Calculated properties

Within DFT (r2SCAN), β-Mn-type Mo3Al2C(221) surface is found to have a surface formation energy of 2.27 J m-2.
Within DFT (r2SCAN), Heusler PrAg2In(311) surface is found to have a surface formation energy of 1.04 J m-2.
The (0001) surface of Au2ZnAl2 [P-3m1] was studied in DFT (r2SCAN), where its surface formation energy equals 1.07 J m-2.
Within DFT (r2SCAN), PrGeO(01-15) surface [R-3m] is found to have a surface formation energy of 0.93 J m-2.
The (101) surface of CuAl2-type Ta2Ni [I4/mcm] (no spin) was studied in DFT (r2SCAN), where its surface formation energy equals 3.00 J m-2.
Sr2Cd6In(11-21) surface [P-3m1] was studied in DFT (r2SCAN), where its surface formation energy equals 0.62 J m-2.
Within DFT (r2SCAN), the (01-12) surface of Hf2VIr3 [R-3m] is found to have a surface formation energy of 2.49 J m-2.
Within r²SCAN+rVV10, Sr5Si7(11-21) surface [P-62m] is found to have a surface formation energy of 0.74 J m-2.
Within DFT (r2SCAN), V3Te(210) surface [Pm-3n] is found to have a surface formation energy of 2.01 J m-2.
MnZr2Se4(31-1) surface [C2/m] was studied in DFT (r2SCAN), where its surface formation energy equals 0.55 J m-2.
The (001) face of tin(IV) sulfide (SnS2) [P21/c] was studied in r²SCAN+rVV10, where its surface formation energy equals 0.09 J m-2.
The (001) surface of Fe3Zn [Cmmm] was studied in DFT (r2SCAN), where its surface formation energy equals 1.76 J m-2.
Within DFT (r2SCAN), HfRhSi(001) surface [Pnma] is found to have a surface formation energy of 2.39 J m-2.
Within DFT (r2SCAN), hexagonal Mn5Si3(10-10) surface [P63/mcm] is found to have a surface formation energy of 2.07 J m-2.
The (0001) surface of Sc2GaC [P63/mmc] was studied in DFT (r2SCAN), where its surface formation energy equals 1.35 J m-2.
Zr2Ag3(111) surface [P4/nmm] was studied in DFT (r2SCAN), where its surface formation energy equals 1.52 J m-2.
PbTe2(001) surface [I4/mcm] was studied in r²SCAN+rVV10, where its surface formation energy equals 0.40 J m-2.
Within DFT (r2SCAN), Fe5AlSi4(110) surface [P4/mmm] (spin polarisation off) is found to have a surface formation energy of 2.30 J m-2.
Within DFT (r2SCAN), the (021) surface of BaLa2O4 [Cmce] is found to have a surface formation energy of 0.46 J m-2.
Bi2Se(0001) surface [P-3m1] was studied in r²SCAN+rVV10, where its surface formation energy equals 0.30 J m-2.
Within DFT (r2SCAN), Sc8C3N(01-12) surface [R-3m] is found to have a surface formation energy of 1.23 J m-2.
Within DFT (r2SCAN), Hf4CN(01-14) surface [P-3m1] is found to have a surface formation energy of 2.00 J m-2.
Within DFT (r2SCAN), FePt5Ga2(221) surface [Cmmm] is found to have a surface formation energy of 1.58 J m-2.
YVFe11(103) surface [Imm2] was studied in DFT (r2SCAN), where its surface formation energy equals 2.28 J m-2.
Within DFT (r2SCAN), the (101) face of thallium manganese trichloride (TlMnCl3) [Pnma] is found to have a surface formation energy of 0.23 J m-2.
Within r²SCAN+rVV10, MgBeSn2As4(121) surface [I-4] is found to have a surface formation energy of 0.86 J m-2.
Sr3Cu4Zn4(112) surface [Immm] was studied in DFT (r2SCAN), where its surface formation energy equals 0.80 J m-2.
Within DFT-PBEsol, ScTaRu2(110) surface [Fm-3m] is found to have a surface formation energy of 2.59 J m-2.
Within DFT (r2SCAN), Sc7Ir2Te2(011) surface [Imm2] is found to have a surface formation energy of 0.80 J m-2.
Mg2GaAsN4(110) surface [Pmn21] was studied in DFT (r2SCAN), where its surface formation energy equals 1.46 J m-2.
Within r²SCAN+rVV10, CsAs2Te4(01-1) surface [P1] is found to have a surface formation energy of 0.24 J m-2.
LuOs2Al10(021) surface [Cmcm] was studied in DFT (r2SCAN), where its surface formation energy equals 1.60 J m-2.